DFT results

formula  space group  case  functional  result  expt.
Mg3Cd3Zn2O8  P4mm  -  MACE-MPA-0 (machine-learned potential)  shear modulus (Hill average) 54.61 GPa; Young's modulus (Hill average) 144.5 GPa; elastic constant C11 229.2 GPa; elastic constant C12 84.95 GPa; elastic constant C13 105.7 GPa; elastic constant C33 177.3 GPa  -
Mo2NiRh  Pmm2  -  PET-OMat-S (machine-learned potential)  shear modulus (Hill average) 96.79 GPa; Young's modulus (Hill average) 256.3 GPa; Poisson's ratio (Hill average) 0.324; longitudinal speed of sound in a polycrystal 5.950 km/s; transverse speed of sound in a polycrystal 3.036 km/s; elastic Debye temperature 420.4 K  -
Na2Mg2SbAs  P4mm  superlattice, 1/1 stacking  PET-OMat-S (machine-learned potential)  shear modulus (Hill average) 17.29 GPa; Young's modulus (Hill average) 43.43 GPa; highest zone-centre vibration of the computed cell 283.7 cm⁻¹; Poisson's ratio (Hill average) 0.256; longitudinal speed of sound in a polycrystal 4.096 km/s; transverse speed of sound in a polycrystal 2.347 km/s  -
Zr8In  I4/mmm  -  PET-OMat-S (machine-learned potential)  shear modulus (Hill average) 29.41 GPa; Young's modulus (Hill average) 79.07 GPa; elastic constant C11 128.4 GPa; elastic constant C12 57.11 GPa; elastic constant C13 73.68 GPa; elastic constant C33 97.31 GPa  -
ZnGa2GeO6  P-3m1  -  DFT (LDA)  shear modulus (Hill average) 48.90 GPa; Young's modulus (Hill average) 126.5 GPa; elastic constant C11 270.8 GPa; elastic constant C12 125.2 GPa; elastic constant C13 51.09 GPa; elastic constant C33 91.89 GPa  -
NbAsP  C2/m  -  SevenNet-0 (machine-learned potential)  shear modulus (Hill average) 42.37 GPa; Young's modulus (Hill average) 113.7 GPa; Poisson's ratio (Hill average) 0.342; longitudinal speed of sound in a polycrystal 5.283 km/s; transverse speed of sound in a polycrystal 2.590 km/s; elastic Debye temperature 334.1 K  -
HfZrSnN  P-6m2  -  MACE-MPA-0 (machine-learned potential)  shear modulus (Hill average) 74.61 GPa; Young's modulus (Hill average) 194.0 GPa; elastic constant C11 248.6 GPa; elastic constant C12 113.8 GPa; elastic constant C13 121.4 GPa; elastic constant C33 245.8 GPa  -
Cd2Zn2Se3Te  R3m  -  PET-OMAD-S (machine-learned potential)  shear modulus (Hill average) 18.84 GPa; Young's modulus (Hill average) 50.53 GPa; elastic constant C11 81.96 GPa; elastic constant C12 39.09 GPa; elastic constant C13 35.48 GPa; elastic constant C33 92.27 GPa  -
ScInN2  P4mm  -  PET-OMat-S (machine-learned potential)  shear modulus (Hill average) 109.1 GPa; Young's modulus (Hill average) 271.5 GPa; elastic constant C11 350.1 GPa; elastic constant C12 64.36 GPa; elastic constant C13 124.4 GPa; elastic constant C33 268.2 GPa  -
Mg3Co2Cu  Cmmm  -  PET-OMat-S (machine-learned potential)  shear modulus (Hill average) 44.02 GPa; Young's modulus (Hill average) 112.5 GPa; Poisson's ratio (Hill average) 0.277; longitudinal speed of sound in a polycrystal 5.392 km/s; transverse speed of sound in a polycrystal 2.993 km/s; elastic Debye temperature 408.7 K  -
PtNi2Cu3  P-6m2  -  EAM (force field)  shear modulus (Hill average) 50.72 GPa; Young's modulus (Hill average) 135.8 GPa; elastic constant C11 232.4 GPa; elastic constant C12 132.5 GPa; elastic constant C13 76.74 GPa; elastic constant C33 229.2 GPa  -
WGeSi  P4/mmm  -  PET-OMat-S (machine-learned potential)  shear modulus (Hill average) 142.8 GPa; Young's modulus (Hill average) 342.5 GPa; elastic constant C11 333.5 GPa; elastic constant C12 133.2 GPa; elastic constant C13 85.72 GPa; elastic constant C33 435.5 GPa  -
RaPbTeO6  P312  -  DFT-PBEsol  shear modulus (Hill average) 31.83 GPa; Young's modulus (Hill average) 84.21 GPa; elastic constant C11 159.6 GPa; elastic constant C12 88.20 GPa; elastic constant C13 45.36 GPa  -
MgSiO3  R32  -  rigid-ion Morse (force field)  shear modulus (Hill average) 75.23 GPa; Young's modulus (Hill average) 202.1 GPa; elastic constant C11 340.0 GPa; elastic constant C12 177.6 GPa; elastic constant C13 110.5 GPa; elastic constant C33 457.0 GPa  MgSiO3 (perovskite): shear modulus = 177 GPa (single crystal, aggregate average, Brillouin spectroscopy); MgSiO3 (phase not stated): Young's modulus = 90 GPa (ceramic)
Li2TlGaTe4  I-4  -  PET-OMat-S (machine-learned potential)  shear modulus (Hill average) 11.26 GPa; Young's modulus (Hill average) 29.24 GPa; elastic constant C11 32.84 GPa; elastic constant C12 18.79 GPa; elastic constant C13 19.69 GPa; elastic constant C33 35.66 GPa  -
AgCaAsS4  I-4  -  MACE-MPA-0 (machine-learned potential)  shear modulus (Hill average) 5.39 GPa; Young's modulus (Hill average) 14.91 GPa; elastic constant C11 41.62 GPa; elastic constant C12 26.28 GPa; elastic constant C13 17.26 GPa; elastic constant C33 18.04 GPa  -